We ran PBEsol on InSc2F9 (space group Cmmm) and found that its me* is 0.98 m_0.

When Ba2ZrTiO6 (space group Fm-3m) (+0.5% (001) biaxial strain) is calculated with PBEsol, the me* is 0.60 m_0.

When MgGeC2N4 (space group C2/m) is calculated with PBE, the me* is 0.38 m_0.

When ZrPtS4 (space group C2/m) is calculated with LDA, the me* is 0.89 m_0.

We ran PBEsol on Ba4HfZrTi2O12 (space group I4/mmm) and found that its me* is 0.59 m_0.

We ran PBEsol on Au2CdMnCl6 (space group R3) and found that its me* is 0.39 m_0.

We ran LDA on GeSi3 (space group Pmn2_1) (remark: doubtful) and found that its me* is 0.26 m_0.

We ran PBE+D3(BJ) on InGaS2 (space group R3m) (+2% biaxial strain in the (0001) plane) and found that its me* is 0.14 m_0.

We ran PBEsol on SrSnTi2O6 (space group P4/mmm) (remark: doubtful) and found that its me* is 0.60 m_0.

When In2SeS (space group Pnma) is calculated with rev-vdW-DF2, the me* is 0.09 m_0.

When a free-standing 2D crystal of Ga3TeSeS (biaxial strain ε∥ = +1.5%) is calculated with LDA, the me* is 0.18 m_0.

We ran r²SCAN on GaAsP2Se6 (space group P21) and found that its me* is 0.71 m_0.